First-principles data

Calculations on a surface Rh atom (bonded to 2 H and 9 Rh; 0.1 Å above the adsorbate-free surface's top heavy atom; one of 6 alike) beside reacted trisilylamine (split into H3NSi3 (on Rh) and 6 × H (on Rh)) on bare Rh(111) slab (1.01 nm⁻² coverage) with r2SCAN on r2SCAN+rVV10 geometries (remark: other products may be lower) yield a Rh Bader charge (ground state) of 0.05 e, a Bader charge on core-ionised Rh, counting the hole's positive charge of -0.08 e and an initial-state Rh 3d5/2 CLS range over like atoms (max − min) of 0.07 eV. With PBEsol, we obtain for F migration by the interstitial mechanism in Ag (Fm-3m) (path: the lowest for long-range travel) (remark: this method missed its lab check) an Em(ΔV/V0 = -1.5%, hydrostatic strain) of 0.318 eV, an Em(ΔV/V0 = +1.5%, hydrostatic strain) of 0.274 eV, an Em at -2% biaxial (111) in-plane strain, most favourable orientation of 0.245 eV, an Em at +2% biaxial (111) in-plane strain, most favourable orientation of 0.141 eV, a migration energy at -1% strain under uniaxial stress along [100], most favorable orientation of 0.297 eV and a migration energy at +1% strain under uniaxial stress along [100], most favorable orientation of 0.292 eV. With HSE06, we obtain for palladium adatom on free-standing single-layer 1T-SnS₂ (remark: a hybrid suits the metal reservoir poorly; not checked against measurements) a neutral-state formation energy with face-centred cubic palladium as the reference phase of 0.32 eV. Calculations on *MoO₂Br₂ + *SiH₃ → *MoO₂Br + *SiH₃Br on Si-terminated tetragonal-phase MoSi₂(112) with r2SCAN+rVV10//rev-vdW-DF2 (remark: this method puts whole depositions too far uphill; the surface itself rearranges) yield a reaction energy with each species adsorbed separately of 0.04 eV.